First-principles data

| crystal | symmetry | system | theory | result |
|---|---|---|---|---|
| hexagonal SiC | P6_3mc, no. 186 | wurtzite structure, in tension along [0001], other stresses relaxed | r2SCAN | lateral strain ε_lat parallel to [2-1-10] at 1% axial extension -0.1 %; lateral strain ε_lat parallel to [2-1-10] at 2.5% axial extension -0.2 %; lateral strain ε_lat parallel to [2-1-10] at 5% axial extension -0.3 %; lateral strain ε_lat parallel to [2-1-10] at 7.5% axial extension -0.3 %; lateral strain ε_lat parallel to [2-1-10] at 10% axial extension -0.4 %; lateral strain ε_lat parallel to [2-1-10] at 12.5% axial extension -0.4 % |
| α-cristobalite SiO2(101) with a single-silanol density of 4.9 nm⁻² | - | reaction O-GaEt2* + NH2 → O-GaEt(CH2CH2)* + NH3 (hydrogen abstraction by a radical; following O-H* + GaEt3 → O-GaEt2* + C2H6; the grafted Ga is bonded to one O and one OH of the surface), 1.63 nm² cell | r²SCAN+rVV10 | TS bond length of the new N-H bond 1.52 Å; saddle-point distance R(C···H) of the bond broken in the reaction 1.20 Å; lower bound on the magnitude of the unstable-mode frequency at the transition state 389 cm^-1 |